{"compound": "3R-WS2", "space_group": "R3m", "system": "-2.25% (0001) biaxial strain", "method": "GFN1-xTB (tight binding)", "electron effective mass [m_0]": 0.67}
{"compound": "SnHfSr2O6", "space_group": "P4/mmm", "system": "P4/mmm before relaxation", "method": "HSE06@PBE", "theoretical bandgap [eV]": 4.47}
{"compound": "ordered In0.5Al0.5Sb", "space_group": "P3m1", "method": "WC", "electron effective mass [m_0]": 0.04}
{"compound": "Cs2Pb2Cl3Br3", "space_group": "P-4m2", "system": "-1% biaxial strain in the (001) plane", "method": "optB88-vdW", "orientationally averaged effective hole mass (harmonic average) [m_0]": 0.149}
{"compound": "Nb3CrC2N2", "space_group": "Cm", "method": "GGA-PBEsol", "density [g/cm3]": 7.726, "average nearest-neighbour interatomic distance [Å]": 2.119, "lattice parameter a [Å]": 7.506, "unit cell dimension b [Å]": 2.933, "c [Å]": 7.514, "β angle of the conventional unit cell [°]": 95.91}
{"compound": "ordered MgS0.5Se0.5", "space_group": "F-43m", "method": "PET-OMAD-S+D3(BJ) (machine-learned potential)", "ΔE vs. P-4m2 order [meV atom⁻¹]": 2.078}
{"compound": "ordered Sc0.8In0.2N", "space_group": "R-3m", "system": "-1% (0001) biaxial strain", "method": "LDA", "remark": "doubtful: the gap is so narrow that the bands may be inverted", "electron effective mass [m_0]": 0.34}
{"compound": "MoWS2Se2", "space_group": "P-6m2", "system": "(0001)-plane biaxial strain: +3%, cell clamped out of plane", "method": "PET-OMat-S+D3(BJ) (machine-learned potential)", "softest optical mode frequency at q = 0 (negative if unstable) [cm⁻¹]": 24.09}
{"compound": "SnSi2O6", "space_group": "C2", "method": "MACE-MPA-0 (machine-learned potential)", "volume [Å³ per atom]": 14.9}
{"compound": "BiLi2AsO6", "space_group": "P4/m", "method": "LDA", "remark": "doubtful", "density of electronic states g(E) within roughly 0.2 eV on either side of the Fermi level [states/eV per atom]": 0.074}
{"compound": "Al4InP3As2", "space_group": "R3m", "system": "+1.6% (0001) biaxial strain", "method": "PET-OMat-S (machine-learned potential)", "elastic strain energy [meV atom⁻¹]": 5.598, "mean in-plane normal stress in the tension-positive convention [GPa]": 2.387}
{"compound": "2H-AlP", "experiment": "AlP (zincblende, F-43m): static permittivity = 9.8 (298 K)", "method": "PBEsol+D3(BJ)", "static dielectric constant": 10.5}